Compound  Case  Method  Remark  log10[uptake rate on Ru(0001) / uptake rate on AlN] at 150 °C  log10[uptake rate on Ru(0001) / uptake rate on AlN] at 250 °C  log10[uptake rate on Ru(0001) / uptake rate on AlN] at 350 °C
clean Ru(0001) slab relative to AlN(0001) with NH3 on one quarter of the topmost Al atoms and NH2 on all the others  initial uptake of tricarbonyl(trimethylenemethane)ruthenium after the inhibitor acetic acid (100 Pa; a layer with a one-molecule gap in each cell wherever it stays), precursor partial pressure 10 Pa  transition-state theory on optB88-vdW//r²SCAN+rVV10 (no better than guessing on published processes)  r2SCAN+rVV10 missed its lab check on sticking probabilities; first steps on ideal surfaces, not a film's selectivity; this approach missed its lab check on selectivity; uptake on AlN may be too low; uptake on Ru(0001) is rough  -8.5  -7.2  -6.3